Calculations on Cd on Mg's site in MgO (space group Fm-3m) (charge +1, spin 1/2, about D2h symmetry, nucleus: Cd with 6 O at 2.14 to 2.22 Å, part of the defect, 2.14 Å from the atom with the most spin) with HSE06 (remark: the isotropic part lacks core polarization) yield a smallest-magnitude eigenvalue of the ¹¹¹Cd hyperfine tensor A of 421 MHz, a ¹¹¹Cd principal hyperfine coupling of intermediate magnitude of 489 MHz and a principal component of the ¹¹¹Cd A tensor largest in absolute value of 638 MHz.
With HSE06, we obtain for a Ca substitutional on Ga neighboring a Cd substitutional on Ga in wurtzite GaN (space group P6<sub>3</sub>mc, no. 186) (charge +1, spin 3/2, about C1 symmetry, nucleus: Cd with 4 N at 2.12 to 2.17 Å, part of the defect, 4.01 Å from the atom with the most spin) (remark: a state with opposed spins is lower; the ground state is unsure; the isotropic part lacks core polarization) a smallest-magnitude eigenvalue of the ¹¹¹Cd hyperfine tensor A of 243 MHz, a ¹¹¹Cd principal hyperfine coupling of intermediate magnitude of 264 MHz and a principal component of the ¹¹¹Cd A tensor largest in absolute value of 284 MHz.